Al impurity replacing Hf at the 180° DW on (110) in the polar o-phase (Pca2_1) of Hf0.5Zr0.5O2, with the tetragonal pattern reversed and the polar layers in register, cations ordered in planes that alternate along c, charge -1, defect at (0.5, 0.5, 0) of the non-polar parent's cell, one defect per 74 Å² of wall by r2SCAN+rVV10 => minimum bond length at Al in the minimum-energy configuration at the domain wall 1.88 Å, q_Bader(Al) at the most stable domain-wall site 2.59 e, minimum Al bond length in the lower-energy domain 1.90 Å, Bader charge of Al in its preferred domain 2.59 e
Al in place of Zn at the 180° domain wall on (10-10) in wurtzite ZnO, the zigzag inversion boundary IDB*, charge +1, one defect per 101 Å² of wall by r2SCAN+rVV10 => minimum bond length at Al in the minimum-energy configuration at the domain wall 1.78 Å, q_Bader(Al) at the most stable domain-wall site 2.56 e, minimum Al bond length in the lower-energy domain 1.79 Å, Bader charge of Al in its preferred domain 2.56 e